Calculated properties

r²SCAN predicts that Au2CuLi (No. 123) has an ωp of 7.48 eV, a square root of the mean-square Fermi velocity of 11.2 ×10⁵ m/s, a ρ0λ product of 10.5 ×10⁻¹⁶ Ω m², a min. plasma freq. of 6.38 eV, a largest principal plasma frequency of 7.97 eV and a resistivity scaling figure of merit ρλ for the best axis of 9.29 ×10⁻¹⁶ Ω m².

r²SCAN predicts that PaRuZn2 (P21/m) has an ωp of 2.66 eV, a square root of the mean-square Fermi velocity of 3.38 ×10⁵ m/s, a ρ0λ product of 25.1 ×10⁻¹⁶ Ω m², a min. plasma freq. of 2.11 eV, a largest principal plasma frequency of 3.25 eV and a resistivity scaling figure of merit ρλ for the best axis of 18.6 ×10⁻¹⁶ Ω m².

r²SCAN predicts that Cu3Ge (Imm2) has an ωp of 7.43 eV, a square root of the mean-square Fermi velocity of 10.2 ×10⁵ m/s, a ρ0λ product of 9.48 ×10⁻¹⁶ Ω m², a min. plasma freq. of 7.27 eV, a largest principal plasma frequency of 7.61 eV and a resistivity scaling figure of merit ρλ for the best axis of 8.96 ×10⁻¹⁶ Ω m².

r²SCAN predicts that NiCoGe2 (No. 26) has an ωp of 2.64 eV, a square root of the mean-square Fermi velocity of 3.95 ×10⁵ m/s, a ρ0λ product of 31.7 ×10⁻¹⁶ Ω m², a min. plasma freq. of 1.95 eV, a largest principal plasma frequency of 3.57 eV and a resistivity scaling figure of merit ρλ for the best axis of 18.7 ×10⁻¹⁶ Ω m².

r²SCAN gives Y4NSeS2 (No. 10) an ωp of 3.39 eV, a square root of the mean-square Fermi velocity of 4.99 ×10⁵ m/s, a ρ0λ product of 23.2 ×10⁻¹⁶ Ω m², a min. plasma freq. of 2.64 eV, a largest principal plasma frequency of 3.85 eV and a resistivity scaling figure of merit ρλ for the best axis of 19.4 ×10⁻¹⁶ Ω m².

r²SCAN+rVV10 predicts that CrPo2 (No. 58) has an ωp of 2.49 eV, a square root of the mean-square Fermi velocity of 3.50 ×10⁵ m/s, a ρ0λ product of 30.3 ×10⁻¹⁶ Ω m², a min. plasma freq. of 2.36 eV, a largest principal plasma frequency of 2.55 eV and a resistivity scaling figure of merit ρλ for the best axis of 27.6 ×10⁻¹⁶ Ω m².

r²SCAN predicts that Ga2MoTi5 (No. 115) has an ωp of 3.21 eV, a square root of the mean-square Fermi velocity of 2.59 ×10⁵ m/s, a ρ0λ product of 13.1 ×10⁻¹⁶ Ω m², a min. plasma freq. of 2.97 eV, a largest principal plasma frequency of 3.33 eV and a resistivity scaling figure of merit ρλ for the best axis of 12.5 ×10⁻¹⁶ Ω m².

r²SCAN gives Mo2Ta (No. 164) an ωp of 7.18 eV, a square root of the mean-square Fermi velocity of 8.26 ×10⁵ m/s, a ρ0λ product of 8.23 ×10⁻¹⁶ Ω m², a min. plasma freq. of 6.84 eV, a largest principal plasma frequency of 7.35 eV and a resistivity scaling figure of merit ρλ for the best axis of 8.04 ×10⁻¹⁶ Ω m².

r²SCAN gives CuPtMg2 (No. 47) an ωp of 6.99 eV, a square root of the mean-square Fermi velocity of 10.0 ×10⁵ m/s, a ρ0λ product of 10.5 ×10⁻¹⁶ Ω m², a min. plasma freq. of 6.15 eV, a largest principal plasma frequency of 7.51 eV and a resistivity scaling figure of merit ρλ for the best axis of 9.55 ×10⁻¹⁶ Ω m².

r²SCAN gives Rh2HfSc (No. 123) an ωp of 5.91 eV, a square root of the mean-square Fermi velocity of 5.94 ×10⁵ m/s, a ρ0λ product of 9.01 ×10⁻¹⁶ Ω m², a min. plasma freq. of 4.53 eV, a largest principal plasma frequency of 6.50 eV and a resistivity scaling figure of merit ρλ for the best axis of 7.66 ×10⁻¹⁶ Ω m².

r²SCAN predicts that In11Ni6Nd5 (No. 65) has an ωp of 2.09 eV, a square root of the mean-square Fermi velocity of 3.12 ×10⁵ m/s, a ρ0λ product of 38.5 ×10⁻¹⁶ Ω m², a min. plasma freq. of 1.28 eV, a largest principal plasma frequency of 3.04 eV and a resistivity scaling figure of merit ρλ for the best axis of 20.4 ×10⁻¹⁶ Ω m².

r²SCAN predicts that Y5HfAs6 (C2/m) has an ωp of 3.27 eV, a square root of the mean-square Fermi velocity of 7.52 ×10⁵ m/s, a ρ0λ product of 35.2 ×10⁻¹⁶ Ω m², a min. plasma freq. of 3.18 eV, a largest principal plasma frequency of 3.42 eV and a resistivity scaling figure of merit ρλ for the best axis of 31.8 ×10⁻¹⁶ Ω m².

r²SCAN predicts that NbZrHf2O (No. 123) has an ωp of 4.63 eV, a square root of the mean-square Fermi velocity of 5.32 ×10⁵ m/s, a ρ0λ product of 12.7 ×10⁻¹⁶ Ω m², a min. plasma freq. of 4.55 eV, a largest principal plasma frequency of 4.67 eV and a resistivity scaling figure of merit ρλ for the best axis of 12.6 ×10⁻¹⁶ Ω m².

r²SCAN gives CrMn2B6 (Immm) an ωp of 1.80 eV, a square root of the mean-square Fermi velocity of 3.03 ×10⁵ m/s, a ρ0λ product of 51.4 ×10⁻¹⁶ Ω m², a min. plasma freq. of 1.47 eV, a largest principal plasma frequency of 2.15 eV and a resistivity scaling figure of merit ρλ for the best axis of 37.7 ×10⁻¹⁶ Ω m².

r²SCAN gives ScPtSi3 (P2/m) an ωp of 3.76 eV, a square root of the mean-square Fermi velocity of 6.10 ×10⁵ m/s, a ρ0λ product of 22.9 ×10⁻¹⁶ Ω m², a min. plasma freq. of 2.25 eV, a largest principal plasma frequency of 4.69 eV and a resistivity scaling figure of merit ρλ for the best axis of 15.2 ×10⁻¹⁶ Ω m².

r²SCAN gives Mn2CrV (No. 225) an ωp of 4.89 eV, a square root of the mean-square Fermi velocity of 6.57 ×10⁵ m/s, a ρ0λ product of 14.0 ×10⁻¹⁶ Ω m² and a spin polarization of the current of 100 %.